Calculated properties

DD-PBE0 on HSE06 geometries gives the Ca interstitial in diamond cubic Si (space group Fd-3m) (charge +1, spin 1/2, about C3v symmetry, nucleus: Ca with 10 Si at 2.55 to 2.83 Å, part of the defect and with the most spin) (remark: probably depends on the cell's size) a ⁴³Ca nuclear quadrupole coupling constant of 0.34 MHz and a spin-up minus spin-down electron count in the atom's Voronoi cell of 0.067 electrons.